First-principles data

1. Zn5Se4S (R3m), (11-20) surface, ending in Zn5Se4S over Zn5Se4S: r²SCAN surface energy 0.43 J/m²
2. orthorhombic lanthanum dititanate(110) surface (Cmc2_1), top layer O, then Ti and O: r²SCAN surface energy 1.07 J/m²
3. hexagonal SrNi3Ge2(0001) surface (P6_3/mmc), top layer half a layer of Sr, then Ge: r²SCAN surface energy 1.19 J/m²
4. monoclinic TiNb5C4(100) surface (C2/m), top layer Nb2C, then TiNbC2: r²SCAN surface energy 2.19 J/m²
5. orthorhombic LaIrGe2(001) surface (Cmcm), top layer LaIrGe2, then LaIrGe2: r²SCAN surface energy 1.14 J/m²
6. tetragonal Rb2KScF6(112) surface, top layer 2 F, then F: r²SCAN surface energy 0.37 J/m²
7. orthorhombic SrIrIn4(100) surface (Pmma), top layer half a layer of In, then In and SrIrIn: r²SCAN surface energy 1.01 J/m²
8. monoclinic Ba2Al2S5(110) surface (C2/c), top layer S, then Ba: r²SCAN+rVV10 surface energy 0.65 J/m²
9. c-boron nitride(110) surface, top layer half a layer of BN, then BN: r²SCAN surface energy 2.99 J/m²
10. monoclinic CoSi3P3(001) surface (P2_1), top layer P, then SiP: r²SCAN surface energy 1.40 J/m²
11. monoclinic CaMoO3(001) surface (P2_1/c), top layer 2 O, then Ca: r²SCAN+U surface energy 1.43 J/m²
12. full-Heusler Fe2NbAl(110) surface (Fm-3m), top layer Fe2NbAl, then Fe2NbAl: r²SCAN surface energy 3.02 J/m²
13. alpha-zinc pyrovanadate(001) surface, top layer Zn, then O: r²SCAN surface energy 0.68 J/m²
14. C18H12Dy2O14 (P-1), (110) surface, ending in H (out of HO) over O (out of HO), half a plane of H, H (out of HO), O (out of HO) and 2 C: r²SCAN+rVV10 surface energy 0.39 J/m²
15. hexagonal W3Se4S2(0001) surface (P-6m2), top layer Se, then W, Se and S: r²SCAN+rVV10 surface energy 0.13 J/m²
16. TaNiGe (Pnma), (210) surface, ending in Ge over Ta: r²SCAN surface energy 1.97 J/m²
17. orthorhombic PNF2(110) surface (Cmc2_1), top layer F, then F and P: r²SCAN+rVV10 surface energy 0.12 J/m²
18. tetragonal GaCrSnO6(100) surface (P4_2nm), top layer 3 O, then GaCrSn: r²SCAN surface energy 0.77 J/m²
19. CuAu2F8 (P21/c), (001) surface, ending in half a plane of Au2F6 over F: r²SCAN surface energy 0.19 J/m²
20. orthorhombic Sr3Au4Sn4(010) surface (Immm), top layer Sr3Au4Sn4, then Sr3Au4Sn4: r²SCAN surface energy 0.71 J/m²
21. MgIn2F4 (C2/c), (110) surface, ending in In over F: r²SCAN surface energy 0.13 J/m²
22. monoclinic LiDyP4O12 (lithium dysprosium tetraphosphate) (C2/c), (110)-oriented surface, top layer half a layer of P2O4, then O: r²SCAN surface energy 0.83 J/m²
23. Co4Ga3Ge (P4/mmm), (001) surface, ending in half a plane of Ge over Co: r²SCAN surface energy 1.44 J/m²
24. monoclinic AgAuS4(010) surface (P2/c), top layer Ag, then 2 S: r²SCAN surface energy 0.30 J/m²
25. triclinic Cu4P3Se4(101) surface (P-1), top layer CuSe, then P: r²SCAN surface energy 0.42 J/m²
26. Ni3Cu (P4/mmm), (102) surface, ending in Ni3Cu over Ni3Cu: r²SCAN surface energy 2.00 J/m²
27. monoclinic Ti4CO5(001) surface (C2/m), top layer half a layer of O, then O and Ti: r²SCAN+U surface energy 0.84 J/m²
28. monoclinic YSe2 (yttrium diselenide) (P2_1/c), (001)-oriented surface, top layer YSe2, then YSe2: r²SCAN surface energy 0.58 J/m²
29. NiAs-type manganese antimonide(0001) surface (P6_3/mmc), top layer half a layer of Mn, then Sb: r²SCAN surface energy 0.99 J/m²
30. Ti2GeSi3 (C2221), (130) surface, ending in Ti2GeSi3 over Ti2GeSi3: r²SCAN surface energy 1.70 J/m²
31. monoclinic CaAg2IrF8(001) surface (P2/m), top layer half a layer of Ag, then F: r²SCAN surface energy 0.55 J/m²
32. orthorhombic RbCuUS3(100) surface (Cmcm), top layer RbCuUS3, then RbCuUS3: r²SCAN surface energy 0.70 J/m²